Simulation summary

Crystal	Theory	Remark	Schottky barrier height for electrons [eV]	Schottky barrier height for holes [eV]
orthorhombic CaAg(111) on rhombohedral Al$_{4}$C$_{3}$(0001)	r2SCAN+rVV10 with HSE06 band edges	this method failed a lab check: a barrier's change between two metals on one substrate	0.546	1.60